## Mo5Nb2 (C2/m, monoclinic)
PET-OMAD-S (machine-learned potential) results
E_f: -0.1 eV per atom

## NbTaPbBaO6 (F-43m, cubic)
rSCAN results
mean density of states in a window of roughly ±0.2 eV centred on E_F: 0.329 states/eV per atom